Calculated properties

With scalar-relativistic PBE0, we obtain for the Si + I system (two neutral atoms in free space) (lowest-energy electronic solution found, vs. two non-interacting atoms) (remark: not checked against measurements) a pair potential V(r) at r = 2 Å of -1.282 eV and a pair potential V(r) at r = 2.2 Å of -2.873 eV.
With scalar-relativistic ωB97M-V, we obtain for the Be + Tc system (two neutral atoms in free space) (lowest-energy electronic solution found, vs. two non-interacting atoms) (remark: not checked against measurements) a pair potential V(r) at r = 0.1 Å of 11639.3 eV, a pair potential V(r) at r = 0.125 Å of 8010.6 eV, a pair potential V(r) at r = 0.15 Å of 5790.5 eV, a pair potential V(r) at r = 0.2 Å of 3389.5 eV, a pair potential V(r) at r = 0.25 Å of 2202.0 eV and a pair potential V(r) at r = 0.3 Å of 1492.3 eV.
With scalar-relativistic ωB97M-V, we obtain for the V + Bi system (two neutral atoms in free space) (lowest-energy electronic solution found, vs. two non-interacting atoms) (remark: not checked against measurements; lacks spin-orbit coupling, which matters here) a pair potential V(r) at r = 1.6 Å of 17.24 eV, a pair potential V(r) at r = 1.8 Å of 6.825 eV, a pair potential V(r) at r = 2 Å of 1.727 eV, a pair potential V(r) at r = 2.2 Å of -0.518 eV and a pair potential V(r) at r = 2.4 Å of -1.388 eV.
Calculations on an isolated pair of neutral V and Se atoms (lowest electronic state found, relative to the separate atoms) with scalar-relativistic Hartree-Fock (remark: not checked against measurements) yield a pair potential V(r) at r = 2 Å of -0.162 eV.
With scalar-relativistic CCSD(T), we obtain for an isolated pair of neutral Ca and Sc atoms (lowest electronic state found, relative to the separate atoms) (remark: not checked against measurements) a pair potential V(r) at r = 1.3 Å of 29.60 eV, a pair potential V(r) at r = 1.4 Å of 20.83 eV, a pair potential V(r) at r = 1.5 Å of 14.76 eV, a pair potential V(r) at r = 1.6 Å of 10.60 eV, a pair potential V(r) at r = 1.8 Å of 5.804 eV and a pair potential V(r) at r = 2.4 Å of 2.089 eV.
With scalar-relativistic MP2, we obtain for the N + Kr system (two neutral atoms in free space) (lowest-energy electronic solution found, vs. two non-interacting atoms) (remark: not checked against measurements) a pair potential V(r) at r = 0.125 Å of 11778.6 eV, a pair potential V(r) at r = 0.15 Å of 8481.6 eV, a pair potential V(r) at r = 0.2 Å of 4895.0 eV, a pair potential V(r) at r = 0.25 Å of 3158.6 eV, a pair potential V(r) at r = 0.3 Å of 2132.9 eV and a pair potential V(r) at r = 0.35 Å of 1461.6 eV.
Calculations on an isolated pair of neutral Ga and Re atoms (lowest electronic state found, relative to the separate atoms) with scalar-relativistic ωB97M-V (remark: not checked against measurements) yield a pair potential V(r) at r = 0.35 Å of 8076.2 eV, a pair potential V(r) at r = 0.4 Å of 5469.3 eV, a pair potential V(r) at r = 0.45 Å of 3838.7 eV, a pair potential V(r) at r = 0.5 Å of 2760.3 eV, a pair potential V(r) at r = 0.6 Å of 1459.0 eV and a pair potential V(r) at r = 0.7 Å of 795.3 eV.
With scalar-relativistic MP2, we obtain for the Zn + Ta system (two neutral atoms in free space) (lowest-energy electronic solution found, vs. two non-interacting atoms) (remark: not checked against measurements; lacks spin-orbit coupling, which matters here) a pair potential V(r) at r = 1 Å of 156.1 eV, a pair potential V(r) at r = 1.1 Å of 97.51 eV, a pair potential V(r) at r = 1.2 Å of 61.78 eV, a pair potential V(r) at r = 1.3 Å of 39.82 eV, a pair potential V(r) at r = 1.4 Å of 26.15 eV and a pair potential V(r) at r = 1.5 Å of 17.45 eV.
Calculations on an isolated pair of neutral Ru and Ag atoms (lowest electronic state found, relative to the separate atoms) with scalar-relativistic r²SCAN (remark: not checked against measurements) yield a pair potential V(r) at r = 0.35 Å of 8235.7 eV, a pair potential V(r) at r = 0.4 Å of 5641.4 eV, a pair potential V(r) at r = 0.45 Å of 4020.7 eV, a pair potential V(r) at r = 0.5 Å of 2966.3 eV, a pair potential V(r) at r = 0.6 Å of 1695.4 eV and a pair potential V(r) at r = 0.7 Å of 981.3 eV.
Calculations on the Sc + Os system (two neutral atoms in free space) (lowest-energy electronic solution found, vs. two non-interacting atoms) with scalar-relativistic ωB97M-V (remark: not checked against measurements) yield a pair potential V(r) at r = 0.7 Å of 655.2 eV, a pair potential V(r) at r = 0.8 Å of 377.2 eV and a pair potential V(r) at r = 0.9 Å of 220.7 eV.
With scalar-relativistic Hartree-Fock, we obtain for the K + Pb system (two neutral atoms in free space) (lowest-energy electronic solution found, vs. two non-interacting atoms) (remark: not checked against measurements) a pair potential V(r) at r = 0.7 Å of 743.0 eV, a pair potential V(r) at r = 0.8 Å of 455.8 eV and a pair potential V(r) at r = 0.9 Å of 292.2 eV.
Calculations on the Y + W system (two neutral atoms in free space) (lowest-energy electronic solution found, vs. two non-interacting atoms) with scalar-relativistic Hartree-Fock (remark: not checked against measurements) yield a pair potential V(r) at r = 0.8 Å of 600.8 eV, a pair potential V(r) at r = 0.9 Å of 369.3 eV and a pair potential V(r) at r = 1 Å of 230.6 eV.
Calculations on the Li + Kr system (two neutral atoms in free space) (lowest-energy electronic solution found, vs. two non-interacting atoms) with scalar-relativistic r²SCAN (remark: not checked against measurements) yield a pair potential V(r) at r = 2.4 Å of 0.258 eV, a pair potential V(r) at r = 2.6 Å of 0.165 eV, a pair potential V(r) at r = 2.8 Å of 0.113 eV, a pair potential V(r) at r = 3 Å of 0.079 eV and a pair potential V(r) at r = 3.25 Å of 0.046 eV.
With scalar-relativistic LDA, we obtain for the Li + Al system (two neutral atoms in free space) (lowest-energy electronic solution found, vs. two non-interacting atoms) (remark: not checked against measurements) a pair potential V(r) at r = 1.2 Å of 7.882 eV, a pair potential V(r) at r = 1.3 Å of 5.736 eV, a pair potential V(r) at r = 1.4 Å of 4.113 eV, a pair potential V(r) at r = 1.5 Å of 2.861 eV, a pair potential V(r) at r = 1.6 Å of 1.896 eV and a pair potential V(r) at r = 1.8 Å of 0.618 eV.
Calculations on the Li + Ta system (two neutral atoms in free space) (lowest-energy electronic solution found, vs. two non-interacting atoms) with scalar-relativistic MP2 (remark: not checked against measurements) yield a pair potential V(r) at r = 0.4 Å of 685.3 eV, a pair potential V(r) at r = 0.45 Å of 490.9 eV, a pair potential V(r) at r = 0.5 Å of 358.0 eV and a pair potential V(r) at r = 0.6 Å of 201.1 eV.
Calculations on the H + F system (two neutral atoms in free space) (lowest-energy electronic solution found, vs. two non-interacting atoms) with scalar-relativistic Hartree-Fock (remark: not checked against measurements) yield a pair potential V(r) at r = 0.25 Å of 151.7 eV, a pair potential V(r) at r = 0.3 Å of 96.45 eV, a pair potential V(r) at r = 0.35 Å of 61.60 eV, a pair potential V(r) at r = 0.4 Å of 39.02 eV, a pair potential V(r) at r = 0.45 Å of 24.12 eV and a pair potential V(r) at r = 0.5 Å of 14.17 eV.